[rVV10] ZrVI6 (space group #162), Br-on-I substitution, 1 out of 18 (remark: not the ground state): total magnetic moment per cell = 9 μ_B, largest local magnetic moment (spin contribution) = 2.536 μ_B
[PBEsol] SrLa2S2F4 (space group #139), Ba-on-La substitution, 1 out of 10 (remark: doubtful): total magnetic moment per cell = 0.488 μ_B, largest local magnetic moment (spin contribution) = 0.048 μ_B
[HSE06] zinc-blende GaSb, Ta-on-Ga substitution, doped with 6.25% tantalum: total magnetic moment per cell = 2 μ_B, largest local magnetic moment (spin contribution) = 1.277 μ_B
[PBEsol] La2S3 (space group #12), neutral S vacancy (site 2 of 2), supercell size: 30 atoms (remark: doubtful: the moment doesn't fit the electron count, so bands are partly filled on this k-mesh): total magnetic moment per cell = 1.222 μ_B, largest local magnetic moment (spin contribution) = 0.076 μ_B
[PBEsol] ordered Mg0.5Cd0.5Se0.625Te0.375 (space group #6), Na-on-Mg substitution (site 2 of 4), 1 out of 8 (remark: doubtful): total magnetic moment per cell = 0.394 μ_B, largest local magnetic moment (spin contribution) = 0.037 μ_B
[r2SCAN] TiFe2Ga (space group #225), neutral Ga vacancy, supercell size: 32 atoms (remark: doubtful: the cell may not be fully relaxed): total magnetic moment per cell = 22.71 μ_B, largest local magnetic moment (spin contribution) = 2.546 μ_B
[r2SCAN] ScInN2 (space group C2/c), C substituting for N (next to 3 In and 3 Sc), 1 in 16 (remark: doubtful: the moment doesn't fit the electron count, so bands are partly filled on this k-mesh): total magnetic moment per cell = 0.781 μ_B, largest local magnetic moment (spin contribution) = 0.325 μ_B
[HSE06] Sr2LaCoMnO7 (space group #107), neutral Sr vacancy (9-fold site), supercell size: 48 atoms (remark: doubtful): total magnetic moment per cell = 14 μ_B
[r2SCAN] ordered Mg0.25Cd0.75S0.75Se0.25 (space group #6), neutral Cd vacancy (site 1 of 3), supercell size: 32 atoms (remark: doubtful): total magnetic moment per cell = 1.924 μ_B
[WC] LaAgCdP2 (space group #156), neutral P vacancy (next to 3 Ag, 1 Cd and 3 La), supercell size: 45 atoms (remark: doubtful): total magnetic moment per cell = 0.237 μ_B, largest local magnetic moment (spin contribution) = 0.037 μ_B
[r2SCAN+D3(BJ)-ATM] BaAgBiS3 (space group #11), neutral Ba antisite on the Bi site, supercell size: 24 atoms (remark: doubtful): total magnetic moment per cell = 0.317 μ_B, largest local magnetic moment (spin contribution) = 0.055 μ_B
[TASK] In3Ga4P4As3 (space group #160), Sn-on-P substitution (next to 4 In), 1 out of 12 (remark: doubtful: the moment doesn't fit the electron count, so bands are partly filled on this k-mesh): total magnetic moment per cell = 0.556 μ_B, largest local magnetic moment (spin contribution) = 0.123 μ_B
[r2SCAN] NaSr2RuO6 (space group #14), neutral Na antisite on the Sr site, supercell size: 40 atoms: total magnetic moment per cell = 3 μ_B, largest local magnetic moment (spin contribution) = 0.513 μ_B
[PBEsol] In2Si2O7 (space group #12), Mo-on-In substitution, 1 out of 6: total magnetic moment per cell = 3 μ_B
[r2SCAN+D3(BJ)] CsZn4P2As (space group #123), neutral P vacancy, supercell size: 32 atoms (remark: doubtful): total magnetic moment per cell = 1 μ_B
[vdW-DF-cx] YGaSe2 (space group #166), neutral Se antisite on the Ga site, supercell size: 28 atoms: total magnetic moment per cell = 2.999 μ_B, largest local magnetic moment (spin contribution) = 1.740 μ_B
[r2SCAN+D3(BJ)] ZnMoO4 (space group #13), Mg-on-Mo substitution, 1 out of 4: total magnetic moment per cell = 4 μ_B, largest local magnetic moment (spin contribution) = 0.886 μ_B
[r2SCAN] ordered Mg0.75Zn0.25O (space group #215), N-on-O substitution, 1 out of 16: total magnetic moment per cell = 0.999 μ_B, largest local magnetic moment (spin contribution) = 0.526 μ_B
[LDA] ordered Ga0.5Al0.5P0.75Sb0.25 (space group #5), neutral P antisite on the Al site, supercell size: 32 atoms: total magnetic moment per cell = 0.000 μ_B, largest local magnetic moment (spin contribution) = 0.000 μ_B
[LDA] CdSiP2 (space group #122), Cu-on-Si substitution, 1 out of 10 (remark: doubtful: the moment doesn't fit the electron count, so bands are partly filled on this k-mesh): total magnetic moment per cell = 0.738 μ_B, largest local magnetic moment (spin contribution) = 0.096 μ_B
[PBEsol] Sr3Bi2 (space group #167), Se-on-Bi substitution, 1 out of 12 (remark: doubtful: the moment doesn't fit the electron count, so bands are partly filled on this k-mesh): total magnetic moment per cell = 0.778 μ_B, largest local magnetic moment (spin contribution) = 0.029 μ_B
[PBEsol] SrYBS4 (space group #11), neutral S antisite on the B site, supercell size: 28 atoms: total magnetic moment per cell = 1 μ_B, largest local magnetic moment (spin contribution) = 0.181 μ_B
[PBEsol] Hf3SnO8 (space group #12), neutral Hf vacancy (site 1 of 2), supercell size: 36 atoms: total magnetic moment per cell = 3.925 μ_B, largest local magnetic moment (spin contribution) = 0.425 μ_B
[r2SCAN+rVV10] ordered LiIn0.5Al0.5Se2 (space group #121), neutral Li vacancy, supercell size: 40 atoms: total magnetic moment per cell = 1 μ_B, largest local magnetic moment (spin contribution) = 0.119 μ_B